Relaxed structures from a DFT study of amorphous W54Si36C10; melt-quenched

They can include metastable forms, forms that only their symmetry keeps from distorting, and reference structures, such as a clean host or a free molecule. Many lattices were held, and may come from another functional. Learned potentials proposed many of the starting structures, and made any amorphous part.

A cell of the glass (14 C, 50 Si and 76 W atoms), relaxed in PBEsol with its volume free:
140
Lattice="12.4955 0 0 0 12.4955 0 0 0 12.4955" pbc="T T T"
W 5.539 4.899 0.031
W 2.361 5.015 0.292
C 10.894 9.931 0.275
Si 4.395 1.157 0.523
W 9.785 1.371 0.469
Si 7 -0.001 0.553
W 10.343 6.528 0.726
W 2.524 9.352 0.734
W 9.062 10.96 0.795
C 8.245 6.332 0.946
Si 2.36 11.978 0.97
W 4.701 11.243 1.189
Si 0.016 4.799 1.289
Si 3.554 6.856 1.353
W 0.656 7.298 1.388
W 0.247 10.519 1.361
W 7.95 8.32 1.48
W 1.704 2.574 1.606
Si 7.989 2.721 1.633
Si 6.079 6.6 1.682
Si 11.797 1.995 1.886
W 4.274 3.395 1.872
W 10.593 8.863 2.026
Si 10.949 12.197 1.953
W 10.298 3.878 2.084
Si 6.77 10.402 2.163
W 5.992 1.256 2.428
Si 8.413 0.316 2.593
W 4.865 8.659 2.645
Si 0.915 0.278 2.758
W 8.381 5.442 2.786
W 2.014 5.387 2.967
W 3.378 0.73 3.108
Si 6.387 3.969 3.103
Si 2.384 8.009 3.179
W 11.311 6.358 3.336
W 2.522 10.575 3.251
Si 0.125 8.695 3.46
W 8.94 10.387 3.526
W 0.11 3.702 3.622
Si 4.423 5.071 3.706
Si 2.602 3.015 3.922
Si 9.051 7.69 3.916
W 11.901 11.106 3.961
W 6.489 6.682 4.141
W 5.142 11.279 4.062
W 8.241 2.532 4.15
Si 10.226 4.22 4.515
Si 6.848 9.269 4.52
Si 9.691 0.021 4.678
Si 6.706 0.682 4.729
W 4.967 2.553 4.74
Si 4.111 9.109 4.927
C 3.747 0.203 5.133
Si 0.665 5.969 5.078
W 3.29 6.722 5.161
W 1.44 12.332 5.185
W 10.775 9.015 5.288
Si 0.548 2.12 5.476
Si 8.094 5.182 5.5
W 1.524 9.015 5.474
Si 5.541 4.84 5.834
W 10.545 6.333 5.886
Si 9.911 2.365 5.981
W 2.268 4.046 6.247
Si 5.536 7.411 6.328
W 3.227 10.954 6.338
W 8.012 7.707 6.388
W 8.693 10.265 6.431
W 11.303 0.336 6.626
Si 2.819 1.522 6.552
W 11.715 3.993 6.643
W 5.345 0.282 6.706
W 7.355 3.081 6.723
Si 0.177 10.722 6.743
C 10.744 10.729 6.722
C 7.005 11.455 6.743
W 8.279 0.54 6.821
W 5.759 9.878 6.845
Si 12.217 8.277 7.224
Si 3.377 8.395 7.171
W 4.774 2.964 7.347
W 1.382 6.509 7.426
W 4.146 5.914 7.782
W 9.122 5.067 7.858
W 1.487 12.485 8.125
Si 12.44 2.02 8.185
Si 6.805 6.368 8.195
W 9.873 8.053 8.21
C 3.295 4.152 8.326
Si 11.567 6.218 8.37
W 9.883 2.13 8.541
Si 0.777 4.316 8.506
W 1.618 9.572 8.494
C 8.169 3.463 8.609
W 9.702 10.994 8.781
W 3.973 11.244 8.823
C 8.557 0.379 8.862
W 6.863 11.513 8.866
W 2.312 2.43 9.028
Si 4.525 1.158 9.052
W 7.479 8.874 9.074
W 6.979 1.867 9.207
W 4.757 8.887 9.249
Si 11.799 12.285 9.174
Si 2.683 7.526 9.378
Si 11.677 9.47 9.397
Si 11.071 4.081 9.486
C 2.012 11.256 9.684
W 4.937 3.758 9.829
C 8.825 7.518 9.911
W 2.446 5.226 10.036
W 7.352 4.64 10.106
W 5.226 6.466 10.239
C 8.284 10.489 10.254
W 10.25 6.224 10.536
C 6.239 8.351 10.687
Si 11.148 1.618 10.797
Si 8.872 2.621 10.847
W 8.476 0.044 10.936
Si 5.68 0.053 10.913
W 3.043 0.185 10.954
C 1.699 1.759 11.042
W 0.576 3.44 11.151
W 9.652 9.101 11.178
C 4.003 5.043 11.313
Si 3.999 10.277 11.323
Si 1.199 10.797 11.348
Si 0.181 6.091 11.459
W 11.124 11.554 11.479
W 7.659 7.081 11.567
W 3.419 2.901 11.65
Si 2.278 7.364 11.745
W 12.325 8.668 11.721
W 6.962 10.175 11.822
W 6.519 2.395 12.045
Si 10.838 4.032 12.117
W 8.447 4.517 12.441
W 5.094 8.322 12.417
W 0.426 0.723 12.459

A cell of the glass (14 C, 50 Si and 76 W atoms), relaxed in PBEsol with its volume free:
140
Lattice="12.4918 0 0 0 12.4918 0 0 0 12.4918" pbc="T T T"
W 11.182 7.163 0.013
W 8.957 11.717 0.017
W 10.262 4.577 0.169
W 6.253 10.969 0.196
W 1.248 12.02 0.202
Si 6.476 6.413 0.293
Si 3.648 10.614 0.282
W 12.395 2.425 0.394
Si 0.35 5.044 0.506
W 9.329 1.975 0.84
W 3.422 7.913 0.946
Si 5.367 3.268 0.987
C 4.953 9.521 1.134
Si 2.782 4.951 1.258
W 9.961 9.317 1.291
Si 11.281 11.455 1.29
W 2.505 2.255 1.354
W 8.724 6.775 1.417
C 11.061 1.239 1.742
W 1.702 9.77 1.778
Si 5.652 0.326 1.864
Si 7.885 10.712 2.016
W 6.069 8.089 2.051
Si 12.083 8.253 2.075
Si 8.969 4.315 2.296
W 3.212 12.142 2.348
W 7.224 2.323 2.445
Si 4.465 6.185 2.397
W 6.655 5.039 2.508
W 11.133 5.815 2.463
W 1.515 6.784 2.51
W 0.282 0.501 2.601
W 10.939 2.953 2.882
C 3.669 1.631 2.955
W 0.953 4.242 2.986
W 5.386 10.541 3.03
W 9.576 0.19 3.066
W 4.101 3.667 3.192
Si 8.216 8.331 3.253
C 3.261 10.282 3.358
W 11.77 10.28 3.46
W 3.665 8.293 3.899
Si 9.394 10.22 3.975
Si 7.315 11.821 4.039
Si 1.19 8.733 4.069
Si 1.405 11.276 4.151
W 5.16 0.953 4.286
W 8.973 6.163 4.349
W 2.268 1.077 4.398
Si 0.187 2.29 4.444
Si 3.212 5.782 4.421
W 11.384 7.592 4.469
W 5.752 6.274 4.668
Si 8.035 1.46 4.755
Si 9.028 3.736 4.776
Si 6.011 8.801 4.819
W 6.341 3.371 4.876
W 11.563 4.75 4.952
Si 11.037 11.953 5.054
W 3.633 11.049 5.338
C 4.205 2.958 5.35
W 2.151 3.713 5.437
W 1.041 6.555 5.364
C 9.51 7.814 5.381
W 10.453 1.854 5.521
Si 7.837 10.275 5.904
Si 5.93 11.787 6.035
Si 7.472 5.213 6.179
W 10.39 9.527 6.201
W 0.792 9.784 6.223
Si 4.667 4.673 6.327
Si 3.51 8.74 6.483
Si 1.44 12.187 6.518
C 11.245 3.565 6.635
W 7.774 7.811 6.577
W 3.384 1.409 6.681
Si 5.821 1.621 6.875
W 0.368 2.124 6.928
Si 2.538 5.57 6.998
W 7.933 2.813 7.108
Si 12.063 7.714 7.071
W 9.739 5.021 7.228
Si 9.195 0.501 7.352
W 11.548 12.16 7.429
W 5.767 9.795 7.544
W 0.114 4.909 7.565
Si 5.73 6.862 7.738
C 11.19 6.285 8.006
Si 2.263 3.402 8.096
W 1.856 7.625 8.146
Si 4.515 12.126 8.101
W 8.693 10.304 8.218
W 2.617 10.501 8.24
W 10.441 2.61 8.266
W 7.028 12.382 8.324
Si 6.221 3.877 8.612
W 9.95 7.778 8.592
Si 11.186 9.983 8.593
Si 7.946 6.3 8.68
W 1.824 0.807 8.791
W 4.112 5.143 8.79
Si 4.223 2.338 8.876
W 4.278 8.264 9.093
C 1.198 9.402 9.165
Si 11.947 0.981 9.476
W 7.195 8.558 9.604
Si 7.913 1.699 9.842
W 0.435 3.237 9.849
W 8.403 4.129 9.8
Si 1.076 5.76 9.833
W 10.944 5.322 9.906
W 9.76 12.239 9.916
W 0.254 11.093 10.083
W 0.002 8.062 10.214
W 5.061 10.653 10.156
Si 5.715 0.682 10.294
W 6.062 6.012 10.397
C 10.525 7.41 10.547
Si 7.603 10.912 10.481
Si 2.752 11.866 10.551
W 10.247 2.528 10.832
W 3.123 6.815 10.898
W 9.998 9.507 10.876
W 5.224 3.25 10.958
C 4.255 5.096 11.023
W 2.413 9.453 11.007
Si 1.805 1.59 11.235
W 8.721 6.612 11.16
C 11.726 3.918 11.382
C 8.781 1.053 11.477
W 2.437 4.16 11.459
W 5.311 8.484 11.693
Si 11.438 0.243 11.805
C 3.43 2.446 11.914
Si 12.326 9.742 12.248
W 4.136 0.572 12.267
Si 7.889 8.848 12.281
Si 1.183 7.531 12.441
W 6.86 1.343 12.455
W 7.589 4.199 12.481

A cell of the glass (14 C, 50 Si and 76 W atoms), relaxed in PBEsol with its volume free:
140
Lattice="12.5133 0 0 0 12.5133 0 0 0 12.5133" pbc="T T T"
W 1.295 5.782 0.022
Si 7.023 7.58 0.235
C 2.997 9.865 0.3
W 10.257 11.219 0.273
Si 8.699 1.038 0.415
W 4.522 6.647 0.357
W 7.558 10.122 0.457
W 1.721 11.542 0.565
W 6.733 2.84 0.661
Si 11.61 6.869 0.679
W 4.61 11.137 0.764
W 1.345 1.617 0.863
W 11.74 4.279 1.342
Si 4.723 4.357 1.272
W 8.969 5.816 1.263
Si 2.082 3.921 1.402
Si 12.177 9.999 1.426
W 4.001 2.028 1.606
W 10.03 8.601 1.689
C 9.187 10.53 1.831
Si 2.047 7.263 1.871
Si 11.319 1.895 2.023
W 5.608 8.75 1.961
C 6.296 10.815 2.024
C 3.879 7.6 2.149
Si 6.86 5.081 2.198
W 6.673 0.39 2.255
W 8.905 2.876 2.305
W 2.959 9.555 2.308
W 9.307 0.002 2.608
C 9.992 4.601 2.575
W 12.272 12.259 2.55
Si 7.568 7.428 2.719
W 11.07 6.312 3.144
W 2.506 12.307 3.095
W 1.199 5.378 3.173
W 7.877 9.989 3.236
W 4.686 6.047 3.299
W 1.254 2.523 3.415
W 6.235 3.047 3.464
C 7.905 1.527 3.586
C 11.101 8.226 3.582
Si 0.946 9.959 3.568
Si 3.472 3.733 3.707
W 5.037 11.001 3.717
Si 4.605 1.016 3.751
W 11.224 3.661 3.991
W 11.062 10.162 4.014
W 8.78 4.89 4.34
Si 4.662 8.537 4.311
Si 0.338 7.287 4.542
W 9.215 7.873 4.474
Si 10.717 0.12 4.562
C 1.886 0.986 4.834
Si 6.49 5.683 4.921
Si 2.855 10.228 5.022
W 9.177 2.184 5.144
Si 2.822 6.211 5.089
W 6.588 0.948 5.186
Si 6.918 11.059 5.302
W 0.75 11.718 5.317
Si 0.671 4.271 5.39
W 12.302 1.626 5.549
Si 9.081 10.207 5.522
W 3.583 0.043 5.844
W 4.459 4.365 5.929
W 10.883 5.912 5.912
Si 6.883 3.428 5.958
Si 7.078 8.617 5.951
W 0.566 9.122 6.138
W 2.455 2.529 6.152
W 5.009 7.15 6.404
Si 8.689 0.088 6.452
W 4.94 10.066 6.539
Si 11.072 3.501 6.575
W 8.203 6.538 6.63
W 10.498 8.53 6.727
W 10.882 11.423 6.708
Si 2.879 8.383 6.913
W 4.946 2.035 7.094
Si 2.221 4.903 7.057
W 8.813 4.089 7.442
Si 0.431 6.832 7.446
Si 6.157 12.264 7.37
Si 0.414 0.307 7.599
C 9.977 6.662 7.745
W 2.197 10.917 7.651
W 10.465 1.442 7.86
W 7.495 1.865 7.948
W 6.09 4.89 8.049
W 0.671 2.865 8.143
Si 6.643 7.403 8.332
Si 6.741 10.138 8.289
Si 12.053 9.842 8.387
W 11.335 5.13 8.532
Si 9.207 9.581 8.532
Si 3.905 6.409 8.568
W 2.621 0.961 8.697
Si 4.282 11.571 8.791
W 8.41 11.901 8.806
W 3.746 3.699 8.852
W 4.53 9.015 8.974
W 1.527 8.627 9.074
Si 10.896 11.735 9.196
W 1.585 5.449 9.383
W 10.943 7.708 9.369
Si 5.16 1.321 9.521
W 8.682 6.032 9.52
Si 9.999 3.206 9.599
Si 7.48 3.62 9.821
C 9.02 8.159 9.826
Si 0.229 1.058 9.998
C 0.041 4.073 10.009
C 5.625 4.33 10.006
W 7.167 8.816 10.328
Si 5.604 6.801 10.475
W 0.448 11.094 10.54
W 7.387 1.289 10.693
W 5.867 11.326 10.689
W 10.179 0.929 10.821
W 1.782 2.965 10.756
Si 0.351 7.197 10.775
W 3.016 10.323 10.784
W 3.103 7.419 10.866
W 11.03 5.325 11.2
Si 8.436 11.48 11.152
Si 3.283 4.951 11.32
W 3.243 0.471 11.356
W 4.771 2.956 11.357
Si 11.459 9.262 11.552
W 11.957 2.803 11.736
C 8.917 5.579 11.654
W 9.416 7.703 11.799
Si 5.043 9.047 11.809
W 9.112 3.432 11.922
W 6.794 5.118 11.875
C 2.995 2.284 12.302
Si 12.082 0.259 12.388
Si 5.64 0.696 12.384
W 1.283 8.752 12.431
